{"compound": "GaN(0001) with 75% of a monolayer of Cl, counted per top Ga atom", "system": "recoil ejection of Cl from the surface, outermost Cl atom with 1 Cl-Ga bond to the surface, recoil along the outward surface normal, 1.05 nm² cell, 0 K", "method": "DFT (r2SCAN)", "remark": "on a coarse k-mesh that may miss the band edges", "calculated pre-kick E_gap of the slab [eV]": 2.65}